Calculated properties

formula, symmetry, case, functional, IP [eV]
arsenic trioxide, -, two-dimensional structure, r2SCAN+D3(BJ), 6.33
ordered Hg0.25Zn0.75S0.25Te0.75(11-20) surface, P3m1, 8.5 Å film, BEEF-vdW, 5.48
silicon phosphide, R-3m, "two-dimensional structure, 3 layers", r2SCAN+D3(BJ), 5.31
Mg3S2Se, Cc, "(010) surface, 18.3 Å film", GGA-PBEsol, 6.36